{"formula": "CH2CCCH adsorbate on Rh(211)", "xc": "rev-vdW-DF2", "closest C(ads)–Rh(surf) contact [Å]": 1.96, "C–H bond length in the adsorbate [Å]": 1.10, "d_max(C-C) within the adsorbate [Å]": 1.43}
{"formula": "rearranged amorphous SiO2 surface with free OH at an adsorbed HF coverage of 4.1 nm⁻²", "case": "reaction HF(g) → HF(surface, split or whole), 1.45 nm² supercell", "xc": "rev-vdW-DF2//r2SCAN+rVV10", "remark": "not checked against measurements; a rebuilt layer, which a real surface needn't reach; its edge-sharing tetrahedra may be unusually reactive; one patch of a glass that a learned potential made", "cumulative average reaction energy up to this coverage, starting from zero [eV]": -1.31, "avg. reaction energy, initial coverage 2.8 nm⁻², final coverage as stated [eV]": -0.77}
{"formula": "hexagonal ditantalum nitride", "sg": "P-31m, trigonal", "xc": "rev-vdW-DF2", "remark": "not checked against measurements", "Gibbs formation energy at 200 °C under 1 bar N2, from solid Ta, harmonic phonons [eV per atom]": -0.841, "Gibbs formation energy at 300 °C under 1 bar N2, from solid Ta, harmonic phonons [eV per atom]": -0.806, "Gibbs formation energy at 400 °C under 1 bar N2, from solid Ta, harmonic phonons [eV per atom]": -0.771}
{"formula": "gas-phase reaction Fe(PF3)4 → Fe(PF3)3 + PF3", "xc": "a collision-limit estimate on r2SCAN-D4//PBE0-D3(BJ)", "remark": "not checked against measurements", "log10 of an upper bound on the high-pressure rate constant in s⁻¹ at 200 °C": 0.9, "log10 of an upper bound on the high-pressure rate constant in s⁻¹ at 300 °C": 4.1, "log10 of an upper bound on the high-pressure rate constant in s⁻¹ at 400 °C": 6.3}
{"formula": "gas-phase dissociative electron attachment e⁻ + MeOCH2CH2OMe → CH3OCH2CH2O⁻ + CH3", "case": "parent molecule: 1,2-dimethoxyethane", "xc": "CCSD(T)//ωB97X-D3(BJ)", "remark": "not checked against measurements", "thermochemical threshold Eth(0 K) [eV]": 1.59}
{"formula": "Er-substituted wurtzite AlN (16.7% cation-site substitution)", "case": "relaxed lattice parameters and positions (zero stress), one Al40Er8N48 SQS, no configurational averaging", "xc": "r2SCAN+rVV10", "remark": "this method missed its lab check", "high-frequency dielectric constant perpendicular to the c axis": 4.69, "optical dielectric constant along the c-axis": 4.85}
{"formula": "wurtzite AlN", "sg": "P63mc", "case": "Ge on Al's site, charge -1", "xc": "HSE06", "on-site IFC of Ge (softest axis) [eV/Å²]": 12.3, "middle eigenvalue of the on-site force-constant matrix of Ge [eV/Å²]": 12.3, "on-site IFC of Ge (stiffest axis) [eV/Å²]": 17.0}
{"formula": "amorphous organosilica (SiCOH) with a quarter of its siloxane linkages replaced by Si-CH2-Si (represented by Si32C16O48H32)", "case": "reaction Si-O + NH3 → Si-NH2 + H-O of one molecule with one Si-O bond, attack at the Si of one SiO4 unit, 1.62 Å bond taken as typical, leaving O shared by 2 Si with a bridging angle of 136°", "xc": "PBE0-D3(BJ) on r2SCAN+rVV10 geometries", "remark": "not checked against measurements; the glass is a bond-switching model", "reactant complex energy with respect to the isolated molecule and the empty glass [eV]": -0.15}